Computed values

In2TeS (space group Ima2)
functional: PBEsol
ΔE_f: -0.3 eV per atom

WC (space group P-6m2), on the lattice of NbC
functional: PBE
electronic density of states near the Fermi level (within about 0.2 eV): 0.173 states/eV per atom
average v_F: 4.579 10⁵ m/s

PbAlS₂F (space group P4/mmm), +2.25% shear deformation between [001] and [100]
functional: PET-MAD-S 1.6 (machine-learned potential)
total energy per atom referenced to zero strain: 1.599 meV per atom
shearing stress (τ): 1.304 GPa

Mo₂S₃Te (space group Imm2), 4 GPa
functional: PBE+D3(BJ)
a-axis length: 3.190 Å
lattice constant b: 24.61 Å
unit-cell parameter c: 5.486 Å
volumetric mass density: 6.412 g/cm^3
avg. NN distance r_NN: 2.436 Å
shortest Te–neighbor distance in the first coordination shell: 2.668 Å

cubic BaTiO₃, -1% equibiaxial strain in (111)
functional: MACE-MPA-0+D3(BJ) (machine-learned potential)
total energy per atom referenced to zero strain: 3.220 meV per atom
average in-plane normal stress (+ tensile, − compressive): -4.080 GPa

HfGe2SiO8 (space group Pm), +0.8% biaxial strain in the (001) plane
functional: r2SCANh
remark: doubtful: it includes the strain energy of another functional's geometry
total energy per atom referenced to zero strain: 3.584 meV per atom

YZrFe2Co2 (space group Imm2)
functional: PBE
electronic density of states near the Fermi level (within about 0.2 eV): 0.892 states/eV per atom
spin polarization P close to the Fermi level: -45.28 %
maximum local spin moment: 2.052 μ_B

RbLaAl₂As₂ (space group Pm)
functional: HSE06@PBE
remark: doubtful: the step to a band edge, which was taken from another method's bands, may not hold here
theoretical direct band gap: 0.453 eV